First-principles data

wurtzite-kesterite CZSiS; DFT (r2SCAN) (remark: signs depend on the cell's orientation); piezoelectric stress coefficient e11 -0.19 C/m²; piezoelectric stress coefficient e12 0.13 C/m²; piezoelectric stress coefficient e13 0.14 C/m²; piezoelectric stress coefficient e15 0.00 C/m²; piezoelectric stress coefficient e24 -0.02 C/m²; piezoelectric stress coefficient e26 0.08 C/m²
ZnInAlTe3Se [P1]; r2SCAN+rVV10 and r2SCAN (remark: signs depend on the cell's orientation); piezoelectric stress coefficient e11 -0.01 C/m²; piezoelectric stress coefficient e12 0.00 C/m²; piezoelectric stress coefficient e13 0.01 C/m²; piezoelectric stress coefficient e14 -0.11 C/m²; piezoelectric stress coefficient e15 0.04 C/m²; piezoelectric stress coefficient e16 -0.01 C/m²